Simulation summary

Crystal, Symmetry, Functional, Result
CaMgS₂, P4/mmm, PET-MAD-S 1.6 (machine-learned potential), bulk modulus K 68 GPa
Hg₃SeSnTe₃, P4/mmm, PET-OMAD-S (machine-learned potential), volume per atom 26.9 A^3/atom